DFT results

| Formula | Symmetry | Case | Method | Remark | Result |
|---|---|---|---|---|---|
| ScHf2Ge4VSe12 | C2 | (110) surface | RPBE | relaxed again to an a axis 9% longer than its try's | E_ads(H) from RPBE 0.00 eV; OH adsorption energy (RPBE) -0.06 eV; RPBE adsorption energy difference ΔE_H − ΔE_OH 0.06 eV |
| Ir6ZnAl5 | Immm | (001) surface | RPBE | - | E_ads(H) from RPBE -0.52 eV; OH adsorption energy (RPBE) -0.07 eV; RPBE adsorption energy difference ΔE_H − ΔE_OH -0.45 eV |
| NiZr2Te4 | Pm | (001) surface, slab: large | RPBE | - | E_ads(H) from RPBE 0.75 eV; CO adsorption energy (RPBE) -0.71 eV; RPBE adsorption energy difference ΔE_H − ΔE_CO 1.46 eV |
| Mg3Ni20As6 | Fm-3m | (111) surface | RPBE | - | E_ads(H) from RPBE -0.37 eV; OH adsorption energy (RPBE) 0.14 eV; RPBE adsorption energy difference ΔE_H − ΔE_OH -0.51 eV |
| CrTiN2 | R-3m | (10-14) surface, slab: large | RPBE | - | E_ads(H) from RPBE 0.24 eV; OH adsorption energy (RPBE) -0.51 eV; RPBE adsorption energy difference ΔE_H − ΔE_OH 0.75 eV |
| Sc2ZrN3 | I4/mmm | (110) surface, slab: large | RPBE | - | E_ads(H) from RPBE 0.18 eV |
| Pt4AsTe3 | R-3m | (0001) surface | RPBE | - | E_ads(H) from RPBE 0.37 eV |
| ordered CoSb0.5As0.5 | P-6m2 | (10-11) surface | RPBE | - | E_ads(H) from RPBE 0.05 eV |
| ordered Li2PdSn0.5Ge0.5 | R3m | (01-12) surface | RPBE | - | E_ads(H) from RPBE -0.28 eV |
| ordered W1.5Mo1.5Te4 | R3 | (10-11) surface, slab: large | RPBE | - | E_ads(H) from RPBE 0.14 eV; E_ads(Cl) from RPBE -0.58 eV; DFT-RPBE ΔΔE_ads(H − Cl) 0.72 eV |
| Mn2Cu2Sn3 | Pnma | (001) surface, slab: large | RPBE | - | E_ads(H) from RPBE -0.11 eV; E_ads(S) from RPBE -0.90 eV; DFT-RPBE ΔΔE_ads(H − S) 0.80 eV |
| Hf4N5 | I4/m | slab: large | RPBE | −0.24 eV on another face | E_ads(H) from RPBE 0.11 eV |
| Ni2Mn2Th5N9 | Immm | (001) surface | RPBE | - | E_ads(H) from RPBE 0.23 eV |
| PrCo2B2 | I4/mmm | (001) surface | RPBE | - | E_ads(H) from RPBE -0.63 eV; E_ads(N) from RPBE -1.14 eV; DFT-RPBE ΔΔE_ads(H − N) 0.52 eV |
| RhIrP | F-43m | (111) surface | RPBE | - | E_ads(H) from RPBE -0.13 eV; E_ads(S) from RPBE -0.85 eV; DFT-RPBE ΔΔE_ads(H − S) 0.72 eV |
| D022 NbAl3 | - | (112) surface | RPBE | - | E_ads(H) from RPBE -0.40 eV |